Q: What does DFT (PBEsol) give for Na2HgBr4 (space group Cmmm, No. 65)?
A: The V/N is 29.3 Å³ per atom.

Q: What does hybrid DFT (HSE06) give for SrAg4Sb2 (space group R-3m, No. 166) (+3% [11-20] uniaxial strain)?
A: The D(E) averaged from about 0.2 eV below to about 0.2 eV above E_F is 0.082 states/eV per atom, the E_strained − E_unstrained is 4.432 meV atom⁻¹ and the uniaxial stress (tension positive) is 2.025 GPa.

Task: estimate the DFT-LDA result for Sc2SbBi (space group P63/mmc, No. 194) (+1% equibiaxial strain in (0001)).
Answer: D(E) averaged from about 0.2 eV below to about 0.2 eV above E_F 0.240 states/eV per atom, E_strained − E_unstrained 1.660 meV atom⁻¹ and mean in-plane normal stress in the tension-positive convention 1.022 GPa

Task: estimate the DFT (r2SCAN) result for ordered Sn0.5Ge0.25Si0.25O2 (space group Cmmm, No. 65).
Answer: formation enthalpy -2.01 eV per atom

Q: What does optB86b-vdW give for Li2GaBSe4 (space group I-4, No. 82)?
A: The V/N is 20.7 Å³ per atom.

Q: What does DFT (r2SCAN) give for ordered Mg0.75Zn0.25GeAs2 (space group P1, No. 1)?
A: The formation enthalpy is -0.32 eV per atom.

Q: What does PET-OMAD-S (machine-learned potential) give for Nb4Cu (space group Fmmm, No. 69) (remark: without LO-TO splitting)?
A: The highest-frequency Γ mode without LO–TO splitting is 221 1/cm.

Q: What does DFT (PBEsol) give for La2Zn2AsSbO2 (space group P4mm) (+2.4% biaxial strain in the (001) plane)?
A: The V/N is 19.9 Å³ per atom.

Task: estimate the RPA@r2SCAN result for strontium peroxide (space group Cmcm, No. 63) (remark: doubtful: it includes the strain energy of another functional's geometry).
Answer: formation enthalpy -2.10 eV per atom
In experiments on SrO2 (I4/mmm), the formation enthalpy is -641.42 kJ/mol (298 K).

Task: estimate the AM05 result for MoPt2-type WPt2.
Answer: V/N 14.9 Å³ per atom

Q: What does DFT-LDA give for Bi3ScS3Te3 (space group Pm, No. 6) (remark: doubtful: it includes the strain energy of another functional's geometry)?
A: The formation enthalpy is -0.66 eV per atom.

Task: estimate the DFT (PBEsol) result for SnPtS3Se (space group C2/m).
Answer: direction-averaged hole mass m_h (harmonic mean) 0.722 m_e, G_VRH 26.90 GPa, polycrystalline Young's modulus (Hill) 66.75 GPa, ν_H 0.241 and longitudinal wave speed c_L in a polycrystal 3.627 km s⁻¹

Q: What does PET-MAD-S 1.6 (machine-learned potential) give for PbSn2ZnS4 (space group Cm, No. 8) (+1.5% equibiaxial strain in (100))?
A: The V/N is 26.1 Å³ per atom.

Q: What does DFT-LDA give for 3R-NbS2 (space group R3m) (+4.5% shear strain between [11-20] and [0001])?
A: The computed energy gap is 0.00 eV.
In experiments on unstrained NbS2 (2H, P63/mmc), the band gap is 0 eV (a metal, no gap).

Q: What does SG4 give for Ti5MoC3N3 (space group P3m1)?
A: The D(E) averaged from about 0.4 eV below to about 0.4 eV above E_F is 0.351 states/eV per atom.

Q: What does DFT (r2SCAN) give for CaLuZn (space group I4mm)?
A: The formation enthalpy is -0.16 eV per atom.

Task: estimate the hybrid DFT (HSE06) result for ScAlPAs (space group R3m, No. 160) (+0.5% equibiaxial strain in (11-20)).
Answer: computed energy gap 1.52 eV

Task: estimate the mBEEF result for LaYIn2S6 (space group Pmn21, No. 31).
Answer: direction-averaged hole mass m_h (harmonic mean) 0.714 m_e

Q: What does LDA (VWN) give for NiPt2Co (space group P4/mmm)?
A: The total magnetic moment per atom is 0.84 μB/atom.

Q: What does r2SCAN+SOC give for Hf6PtAl2 (space group P-62m, No. 189) (-3% equibiaxial strain in (11-20))?
A: The D(E) averaged from about 0.2 eV below to about 0.2 eV above E_F is 0.727 states/eV per atom, the E_strained − E_unstrained is 27.63 meV atom⁻¹ and the mean in-plane normal stress in the tension-positive convention is -7.580 GPa.

Task: estimate the PET-OMat-S (machine-learned potential) result for ZrTaAs2 (space group P-6m2, No. 187).
Answer: V/N 19.4 Å³ per atom

Task: estimate the DFT (PBEsol) result for LiCuAl2SeTe3 (space group P1).
Answer: one-third of the trace of the high-frequency dielectric tensor 7.879 and direction-averaged n(0) 2.807

Task: estimate the DFT (r2SCAN) result for B7NP6 (space group I-4m2, No. 119) (-1.2% [001] uniaxial strain).
Answer: E_strained − E_unstrained 1.805 meV atom⁻¹ and uniaxial stress (tension positive) -4.287 GPa

Task: estimate the DFT-LDA result for Sc3AlO (space group Cmmm).
Answer: computed energy gap 0.00 eV